{"formula": "alpha-FeO4S", "case": "neutral Fe_S center, 36-atom cell, from the pure elements", "xc": "r2SCAN+rVV10", "remark": "doubtful: it includes the strain energy of another functional's geometry", "E_f [eV]": 1.67}
{"formula": "GeSi2Ti5", "sg": "Ama2, #40", "case": "neutral Si_i center, 32-atom cell, from the pure elements", "xc": "HSE06", "remark": "doubtful: it includes the strain energy of another functional's geometry", "E_f [eV]": -0.20}
{"formula": "CGe4Si9", "sg": "Cm, #8", "case": "neutral Si_Ge center (next to 4 Si), 28-atom cell, from the pure elements", "xc": "PBEsol", "E_f [eV]": -0.07}
{"formula": "Rh2ZnB", "sg": "P21/m", "case": "neutral Zn vacancy, 32-atom cell, from the pure elements", "xc": "PBEsol", "E_f [eV]": 2.09}
{"formula": "CaMgAl4", "sg": "F-43m", "case": "neutral Al-on-Mg antisite, 48-atom cell, from the pure elements", "xc": "PBEsol", "remark": "doubtful", "E_f [eV]": 0.67}
{"formula": "UPd2S4", "sg": "C2/c", "case": "neutral S-on-Pd antisite, 28-atom cell, from the pure elements", "xc": "PET-OMat-S (machine-learned potential)", "E_f [eV]": 1.62}
{"formula": "Cs3Cu2P2Rb", "sg": "Pm, #6", "case": "neutral V_Rb center, 32-atom cell, from the pure elements", "xc": "mBEEF", "remark": "doubtful: it includes the strain energy of another functional's geometry", "E_f [eV]": 0.60}
{"formula": "Mg5NiO6", "sg": "C2/m", "case": "neutral O vacancy (site 1 of 2), 36-atom cell, from the pure elements", "xc": "optPBE-vdW", "E_f [eV]": 6.18}
{"formula": "ScFe5Ga7", "sg": "Cm", "case": "neutral Sc-on-Ga antisite (next to 5 Fe, 5 Ga and 2 Sc), 26-atom cell, from the pure elements", "xc": "HSE06", "remark": "doubtful: it includes the strain energy of another functional's geometry", "E_f [eV]": 0.55}
{"formula": "As5In7Sb2", "sg": "I-4m2, #119", "case": "neutral As_Sb center, 28-atom cell, from the pure elements", "xc": "PET-MAD-S 1.6 (machine-learned potential)", "E_f [eV]": -0.32}
{"formula": "AgAl3Ge2La3", "sg": "P31m, #157", "case": "neutral Al_i center, 27-atom cell, from the pure elements", "xc": "r²SCAN", "E_f [eV]": 2.48}
{"formula": "AlC4CrTa6", "sg": "P-6m2, #187", "case": "neutral V_Ta center (site 1 of 3), 48-atom cell, from the pure elements", "xc": "PBEsol", "E_f [eV]": 3.58}
{"formula": "GaIn2P3", "sg": "Pmn2_1, #31", "case": "neutral O_i center, 24-atom cell, from the pure elements", "xc": "r²SCAN", "E_f [eV]": -1.52}
{"formula": "C2VZr3", "sg": "P6_3/mmc, #194", "case": "neutral v_C center, 36-atom cell, from the pure elements", "xc": "PBEsol", "remark": "not the ground state; doubtful: the cells may differ in a second way, such as a distortion that only some of them made, so their differences needn't come from the stated change", "E_f [eV]": 1.38}
{"formula": "P3SeY4", "sg": "I4/mmm, #139", "case": "neutral P_i center, 32-atom cell, from the pure elements", "xc": "LDA", "remark": "doubtful: it includes the strain energy of another functional's geometry", "E_f [eV]": 2.46}
{"formula": "Au6GaMg5", "sg": "C2/m, #12", "case": "neutral Ga_Mg center (next to 8 Au), 24-atom cell, from the pure elements", "xc": "MACE-MPA-0 (machine-learned potential)", "E_f [eV]": 0.97}
{"formula": "Ir9Nb2Rh", "sg": "P4/mmm, #123", "case": "neutral V_Ir center (site 4 of 4), 48-atom cell, from the pure elements", "xc": "PBEsol", "E_f [eV]": 2.62}
{"formula": "NdFe4Al8", "sg": "I4/mmm", "case": "neutral Al vacancy (14-fold site), 26-atom cell, from the pure elements", "xc": "PET-OMat-S (machine-learned potential)", "E_f [eV]": 2.11}
{"formula": "Hf2Si4Ta3", "sg": "P2_1/c, #14", "case": "neutral V_Si center (next to 3 Hf, 1 Si and 5 Ta), 36-atom cell, from the pure elements", "xc": "PBEsol", "E_f [eV]": 2.79}
{"formula": "HfPd6Sc", "sg": "P6_3/mmc, #194", "case": "neutral Sc_Pd center (site 2 of 2), 32-atom cell, from the pure elements", "xc": "PBEsol", "E_f [eV]": 0.54}
{"formula": "NiSi2Sr", "sg": "R3m, #160", "case": "neutral Si_i center, 32-atom cell, from the pure elements", "xc": "BEEF-vdW", "remark": "doubtful: it includes the strain energy of another functional's geometry", "E_f [eV]": 1.51}
{"formula": "C3NS4Y8", "sg": "R-3m, #166", "case": "neutral V_S center (site 2 of 2), 32-atom cell, from the pure elements", "xc": "r2SCAN+SOC", "E_f [eV]": 5.06}
{"formula": "CaPt7Si2Sr2", "sg": "C2/m, #12", "case": "neutral V_Sr center, 36-atom cell, from the pure elements", "xc": "HSE06", "remark": "doubtful: it includes the strain energy of another functional's geometry", "E_f [eV]": 2.52}
{"formula": "Ga2MnO8Sb", "sg": "Cmmm, #65", "case": "neutral V_O center (next to 1 Ga, 1 Mn and 1 Sb), 24-atom cell, from the pure elements", "xc": "HSE06", "remark": "doubtful: it includes the strain energy of another functional's geometry", "E_f [eV]": -0.35}
{"formula": "C6Nb2Ta3Ti", "sg": "P1, #1", "case": "neutral V_C center (site 5 of 6), 24-atom cell, from the pure elements", "xc": "r2SCAN+SOC", "remark": "doubtful: it includes the strain energy of another functional's geometry", "E_f [eV]": 0.80}
{"formula": "AgGeO5Ta", "sg": "C2/c, #15", "case": "neutral V_Ge center, 32-atom cell, from the pure elements", "xc": "MACE-MPA-0 (machine-learned potential)", "E_f [eV]": 7.41}
{"formula": "As6GaIn6Sb", "sg": "P1, #1", "case": "neutral V_As center (site 3 of 6), 28-atom cell, from the pure elements", "xc": "N12", "E_f [eV]": 2.45}
{"formula": "Cl6LiPbRb", "sg": "P312, #149", "case": "neutral Cl_i center, 27-atom cell, from the pure elements", "xc": "SevenNet-l3i5 (machine-learned potential)", "remark": "doubtful", "E_f [eV]": 0.29}
{"formula": "PtRh3Y4", "sg": "P4/mmm, #123", "case": "neutral V_Rh center (site 2 of 3), 32-atom cell, from the pure elements", "xc": "HSE06", "remark": "doubtful: it includes the strain energy of another functional's geometry", "E_f [eV]": 1.56}
{"formula": "NbCo2Al3", "sg": "P4/mmm", "case": "neutral Co vacancy, 24-atom cell, from the pure elements", "xc": "r²SCAN", "E_f [eV]": 1.15}
{"formula": "CaNbO7Si2", "sg": "C2, #5", "case": "neutral V_O center (site 1 of 4), 33-atom cell, from the pure elements", "xc": "PBEsol", "E_f [eV]": 5.54}
{"formula": "HfSSe3Zr", "sg": "P-3m1, #164", "case": "neutral S_Se center (site 3 of 3), 48-atom cell, from the pure elements", "xc": "optB88-vdW", "remark": "doubtful: it includes the strain energy of another functional's geometry", "E_f [eV]": -0.63}